Calculated properties

Formula; Symmetry; System; Method; Calculated density [g/cm3]; Average nearest-neighbor distance [Å]; Lattice parameter along the a axis [Å]; b [Å]; Lattice parameter c [Å]
ordered Sr0.5Ca0.5SnO3; Pmma; Pmma-type order, 67% pairs of dissimilar atoms; DFT (r2SCAN); 5.899; 2.128; 7.995; 5.689; 5.708